First-principles data

Al2AsSb in No. 31
functional: rSCAN
remark: doubtful: it includes the strain energy of another functional's geometry
ΔEf: -0.4 eV/atom

ZrSeTe in R3m
functional: DFT-PBE
remark: doubtful: it includes the strain energy of another functional's geometry
ΔEf: -1.0 eV/atom